Task: estimate the GGA-PBEsol result for a rhombohedral LaMg₂Sn₂Zn₂(112̄0) slab (space group R3̄m) (9.4 Å thick film).
Answer: density of states within about 0.2 eV of the Fermi level 0.419 states/eV per atom

Q: What does rVV10 give for a two-dimensional (2D) nanosheet of tetragonal HfTe (space group P4/nmm) (3 layers thick)?
A: The density of states within about 0.2 eV of the Fermi level is 0.753 states/eV per atom.

Task: estimate the HSE result for rhombohedral TaW₆ (space group R3̄).
Answer: density of states within about 0.2 eV of the Fermi level 0.291 states/eV per atom

Task: estimate the HSEsol+SOC result for a hexagonal GeMoRu(112̄0) slab (space group P6̄m2) (8.4 Å thick film).
Answer: density of states within about 0.2 eV of the Fermi level 0.648 states/eV per atom

Q: What does GGA-PBEsol give for a (010) thin film of Ag₃Pt (~8 Å slab cut parallel to {110} of the cubic parent structure, with Au occupying the outermost Ag sites)?
A: The density of states within about 0.2 eV of the Fermi level is 0.328 states/eV per atom.

Task: estimate the rMS-RPBEl result for a monoclinic Mo₆TaTi₂(010) slab (space group C2/m) (19.8 Å thick film).
Answer: density of states within about 0.2 eV of the Fermi level 0.899 states/eV per atom

Task: estimate the LDA result for the (100) surface of PdGeBi (space group C2/m) (8.8 Å film).
Answer: density of states within about 0.2 eV of the Fermi level 0.385 states/eV per atom

Q: What does r²SCAN give for a monoclinic CoV₁₀(110) slab (space group C2/m) (7.7 Å thick film)?
A: The density of states within about 0.2 eV of the Fermi level is 1.156 states/eV per atom.